DFT-PBEsol gives Ba2SrSi6 (#2) a density of states within about 0.4 eV of the Fermi level of 0.320 states/eV per atom.
DFT (LDA) gives SnSi4Ge5 (I-4) a calculated widest gap near the Fermi level of 0.484 eV and a calculated gap between filled and empty levels of 0.484 eV.
DFT-PBE predicts that a (110) slab of hafnon (hafnium orthosilicate) (11.7 Å thick layer) has a calculated band gap of 4.5 eV. Experimentally, bulk HfSiO4 (amorphous) has a band gap of 6.0 eV.
PBE+D4 gives a two-dimensional structure of Bi2Sb2Se3Te3 (#6) (2 monolayers) (remark: doubtful) an ionization potential of 4.7 eV.
DFT-PBEsol gives a neutral germanium self-interstitial in GeSi3 (#38) (biaxially strained by +0.75% in the (11-20) plane, supercell of 32 atoms, germanium-rich) (remark: doubtful) a formation energy of 2.7 eV.
DFT-PBE gives KNaSbNbO6 (#216) a bulk modulus of 167 GPa.
DFT-r2SCAN predicts that the (001) surface of MoSi2-type Au2Al (I4/mmm) (17.5 Å film) has a density of states within about 0.2 eV of the Fermi level of 0.244 states/eV per atom.
r²SCAN+D3(BJ) gives a two-dimensional structure of In4Se3S (#6) (2 monolayers) an electron effective mass of 0.19 m_e.
DFT-PBEsol predicts that a (100) slab of TaWO4 (#65) (10.5 Å thick layer) has a work function of 4.3 eV.
optB86b-vdW gives GeSiCSn (#160) a calculated band gap of 0.0 eV.
DFT-PBEsol gives NaLi4ReO6 (#5) a mean distance from Na to its 4 nearest neighbours of 2.226 Å and a mean distance from Li to its 4 nearest neighbours of 2.080 Å.
PET-MAD-S 1.6 (machine-learned potential) gives InAlP2 (#8) a volume of 23 Å³/atom.
PW91 gives a (10-10) slab of palladium ditelluride (approximately 11 Å thick, with S on the outermost Te sites) a calculated band gap of 0.0 eV.
optB88-vdW predicts that Sn3Ge3Si2 (#42) has a formation energy of 0.1 eV/atom.
DFT-HSE06 predicts that InAl4Sb5 (#44) has a calculated band gap of 1.6 eV.
HSE06@PBE predicts that a (0001) slab of α-gallia (11.2 Å thick layer) has an electron affinity of 3.4 eV. In the lab, Ga2O3 (C2/m) shows an electron affinity of 4 eV (approximate).